We ran transition-state theory on optB88-vdW//r2SCAN+rVV10 on bis(cyclopentadienyl)cobalt adsorbed on a full inhibitor layer of (dimethylamino)trimethylsilane (bound by SiMe3(NMe2) → SiC5H14N* + ½ H2; 1.9 per nm²), less one molecule per cell, on bare Ru(0001) (1.57 nm² cell) (remark: not checked against measurements; with estimated vibrations) and found that its Arrhenius activation energy of molecular desorption at 250 °C is 1.40 eV, its log10 of the rate constant for non-dissociative desorption in s⁻¹ at 150 °C is 1.1, its log10 of the rate constant for non-dissociative desorption in s⁻¹ at 250 °C is 4.3 and its log10 of the rate constant for non-dissociative desorption in s⁻¹ at 350 °C is 6.5.
When HfCl4 adsorbed on (3 OH + 1 H2O) per 4 top Ga atoms on GaN(0001) (supercell area of 1.05 nm²) is calculated with transition-state theory on HSE06-D3(BJ)//r2SCAN+rVV10 (remark: not checked against measurements; includes a surface proton's move; the polar slab has an unscreened field; the slab has a lower form), the Arrhenius activation energy of molecular desorption at 250 °C is 2.19 eV, the log10 of the rate constant for non-dissociative desorption in s⁻¹ at 150 °C is -7.2, the log10 of the rate constant for non-dissociative desorption in s⁻¹ at 250 °C is -2.2, the log10 of the rate constant for non-dissociative desorption in s⁻¹ at 350 °C is 1.2 and the log10 of the rate constant for non-dissociative desorption in s⁻¹ at 450 °C is 3.6.
We ran transition-state theory on rev-vdW-DF2//r2SCAN+rVV10 on dicarbonyl(methylcyclopentadienyl)(nitrosyl)molybdenum adsorbed on a full inhibitor layer of bis(dimethylamino)dimethylsilane (bound by SiMe2(NMe2)2 + H* → SiC4H12N* + C2H7N; 2.1 per nm²) on amorphous SiO2 with 4.1 OH/nm² (supercell area of 1.45 nm²) (remark: not checked against measurements; one patch of a glass that a learned potential made; the slab has a lower form; with estimated vibrations) and found that its Arrhenius activation energy of molecular desorption at 250 °C is 0.60 eV, its log10 of the rate constant for non-dissociative desorption in s⁻¹ at 150 °C is 10.7, its log10 of the rate constant for non-dissociative desorption in s⁻¹ at 250 °C is 12.1 and its log10 of the rate constant for non-dissociative desorption in s⁻¹ at 350 °C is 13.0.
We ran transition-state theory on rev-vdW-DF2//r2SCAN+rVV10 on bis(acetylacetonato)dioxomolybdenum adsorbed on bare TiN(100) (1.78 nm² cell) (remark: not checked against measurements; crowded by its periodic images; the adsorbed molecule has a nearly broken bond) and found that its Arrhenius activation energy of molecular desorption at 250 °C is 4.60 eV, its log10 of the rate constant for non-dissociative desorption in s⁻¹ at 150 °C is -33.0, its log10 of the rate constant for non-dissociative desorption in s⁻¹ at 250 °C is -22.5, its log10 of the rate constant for non-dissociative desorption in s⁻¹ at 350 °C is -15.4 and its log10 of the rate constant for non-dissociative desorption in s⁻¹ at 450 °C is -10.3.